Simulation summary

compound & symmetry & theory & result \\
\hline
K2MoBr4Cl2 & C2/m & r²SCAN+U+rVV10 & mh* (10° from a*) 1.7 mₑ; effective hole mass along a direction tilted 10° from the c axis 3.9 mₑ; m*h,b 4.0 mₑ \\
CsKMgF4 & I4mm & r2SCAN & mh* (ab plane) 1.8 mₑ; mh* (∥ c) 33 mₑ \\
Np2CeK3O9 & No. 8 & r2SCAN & effective hole mass along a direction tilted 21° from the c axis 19 mₑ; m*h,b 26 mₑ; hole effective mass along a direction 14° from [101] 30 mₑ \\
CaBiTaO5 & Pbca & r2SCAN & hole effective mass along a 2.9 mₑ; m*h,b 7.7 mₑ; mh* (∥ c) 12 mₑ \\
OsGd4Cl4 & No. 15 & r²SCAN+rVV10 & mh* (∥ c) 0.75 mₑ; hole effective mass along a 9.8 mₑ; m*h,b 11 mₑ \\
PuSrTl2S4 & No. 10 & r²SCAN+rVV10 & hole effective mass perpendicular to the ab plane 0.42 mₑ; m*h,b 0.77 mₑ; hole effective mass along a 1.5 mₑ \\
SnZnKRb & No. 11 & r2SCAN & effective hole mass along a direction tilted 11° from the c axis 0.79 mₑ; m*h,b 1.3 mₑ; mh* (11° from a*) 4.7 mₑ \\
ThRb2S3 & No. 12 & r²SCAN+rVV10 & m* of holes at 14° from the a-axis 1.4 mₑ; m*h,b 2.4 mₑ; hole effective mass at 14° from the c* axis 7.7 mₑ \\